compound; system; theory; remark; result
a-InGaZnO₄ (low density, 5.24 g/cc); "O atom (bonded to 3 In and 1 Zn; 3.41 Å from the defect) at an O vacancy (charge 0; the missing O was bonded to 1 In, 1 Ga and 1 Zn; nearest metals Ga at 1.4 Å, Zn at 1.8 Å, In at 2.2 Å, Zn at 3.0 Å and In at 3.5 Å)"; HSE06 on r²SCAN geometries; "such values missed their lab check; a learned potential made the glass"; oxygen-17 quadrupolar coupling C_Q 3.74 MHz
amorphous phase of In-Ga-Zn-O with 1:1:2 cation stoichiometry; O atom (bonded to 2 In and 1 Ga at 1.85 to 2.20 Å), quenched structure 4, no defects; LAK on r²SCAN geometries; "such values missed their lab check; a learned potential made the glass"; oxygen-17 quadrupolar coupling C_Q 4.77 MHz
amorphous phase of In-Ga-Zn-O with 3:1:2 cation stoichiometry; "O atom (bonded to 2 In, 1 Ga and 1 Zn; 3.68 Å from the defect) at interstitial H (charge +1; as a hydroxyl; nearest metals In at 2.6 Å, In at 2.6 Å, In at 2.7 Å, Ga at 2.8 Å and Ga at 2.9 Å)"; LAK on r²SCAN geometries; "such values missed their lab check; a learned potential made the glass"; oxygen-17 quadrupolar coupling C_Q 2.54 MHz
amorphous In-Ga-Zn oxide (In:Ga:Zn = 2:1:1); O atom (bonded to 2 In and 1 Zn at 2.00 to 2.12 Å), defect-free, quenched sample 5; HSE06 on r²SCAN geometries; "such values missed their lab check; a learned potential made the glass"; oxygen-17 quadrupolar coupling C_Q 6.32 MHz
Ga₂O₃ with an amorphous structure; O atom (bonded to 3 Ga at 1.82 to 1.92 Å) (the lower in coupling of 2 such), quenched structure 2, no defects; r²SCAN; "such values missed their lab check; a learned potential made the glass"; "oxygen-17 quadrupolar coupling C_Q 4.95 MHz; electric-field-gradient (EFG) asymmetry η 0.70"
gallium zinc oxide (amorphous, 5 Ga per 1 Zn); O atom (bonded to 3 Ga at 1.82 to 1.97 Å), quenched structure 2, no defects; r²SCAN with semicore states; "such values missed their lab check; a learned potential made the glass"; oxygen-17 quadrupolar coupling C_Q 4.90 MHz
indium zinc oxide (amorphous, 2 In per 1 Zn); O atom (bonded to 4 In at 2.04 to 2.42 Å), quenched structure 2, no defects; r²SCAN with semicore states; "such values missed their lab check; a learned potential made the glass"; oxygen-17 quadrupolar coupling C_Q -2.01 MHz
indium gallium oxide (amorphous, 3 In per 1 Ga); "O atom (bonded to 2 In and 2 Ga; to 1 In and 2 Ga without the defect; 2.66 Å from the defect) at an O vacancy holding two H (charge 0; as two H on metals; the missing O was bonded to 1 In and 2 Ga; nearest metals Ga at 1.9 Å, Ga at 2.0 Å, In at 2.3 Å, In at 3.2 Å and Ga at 3.2 Å)"; r²SCAN; "such values missed their lab check; a learned potential made the glass"; "oxygen-17 quadrupolar coupling C_Q -2.32 MHz; electric-field-gradient (EFG) asymmetry η 0.21"
amorphous In-Ga-Zn oxide (In:Ga:Zn = 3:2:1); O atom (bonded to 3 In and 1 Ga at 1.85 to 2.25 Å), defect-free, quenched sample 1; r²SCAN; "such values missed their lab check; a learned potential made the glass"; "oxygen-17 quadrupolar coupling C_Q -2.69 MHz; electric-field-gradient (EFG) asymmetry η 0.83"
amorphous phase of In-Ga-Zn-O with 3:1:1 cation stoichiometry; "O atom (bonded to 3 In and 1 Zn; 1.70 Å from the defect) at an O vacancy (charge +2; the missing O was bonded to 2 In and 2 Zn; nearest metals In at 2.2 Å, In at 2.3 Å, Zn at 2.4 Å, Zn at 2.8 Å and Zn at 3.0 Å)"; HSE06 on r²SCAN geometries; "such values missed their lab check; a learned potential made the glass"; oxygen-17 quadrupolar coupling C_Q 2.99 MHz
gallium zinc oxide (amorphous, 2 Ga per 1 Zn); "O atom (neighbours Ga at 1.78 Å (which has 4 O), Zn at 1.91 Å (4 O), Zn at 1.93 Å (4 O); 2.27 Å from the defect) at an O vacancy holding one H (charge +1; as H on metal; the missing O was bonded to 2 Ga and 1 Zn; nearest metals Ga at 1.8 Å, Zn at 2.0 Å, Ga at 2.5 Å, Zn at 3.1 Å and Ga at 3.3 Å)"; r²SCAN; "such values missed their lab check; a learned potential made the glass"; "oxygen-17 quadrupolar coupling C_Q 4.98 MHz; electric-field-gradient (EFG) asymmetry η 0.52"
amorphous phase of In-Ga-Zn-O with 1:3:2 cation stoichiometry; "O atom (bonded to 1 In and 2 Ga; 2.88 Å from the defect) at interstitial H (charge -1; as H on metal; nearest metals In at 1.7 Å, Zn at 1.9 Å, Ga at 2.3 Å, Ga at 2.9 Å and In at 3.3 Å)"; HSE06 on r²SCAN geometries; "such values missed their lab check; a learned potential made the glass; usually not the lowest form at this charge"; oxygen-17 quadrupolar coupling C_Q 3.50 MHz
amorphous phase of In-Ga-Zn-O with 1:2:1 cation stoichiometry; "O atom (bonded to 2 Ga and 1 Zn; to 3 Ga without the defect; 2.59 Å from the defect) at an O vacancy holding one H (charge -1; as H on metal; the missing O was bonded to 3 Ga; nearest metals In at 1.6 Å, Zn at 1.7 Å, In at 2.6 Å, Ga at 2.7 Å and Zn at 3.9 Å)"; HSE06 on r²SCAN geometries; "such values missed their lab check; a learned potential made the glass; metals trap two of the electrons, and in HSE06 such forms are almost never as stable as charge +1"; oxygen-17 quadrupolar coupling C_Q 4.89 MHz
amorphous In-Zn oxide (In:Zn = 1:2); O atom (bonded to 3 In and 1 Zn at 2.06 to 2.22 Å), defect-free, quenched sample 1; LAK on r²SCAN geometries; "such values missed their lab check; a learned potential made the glass"; oxygen-17 quadrupolar coupling C_Q 2.32 MHz
In₂O₃ with an amorphous structure; O atom (bonded to 4 In at 2.11 to 2.34 Å), quenched structure 3, no defects; LAK on r²SCAN geometries; "such values missed their lab check; a learned potential made the glass"; oxygen-17 quadrupolar coupling C_Q -1.72 MHz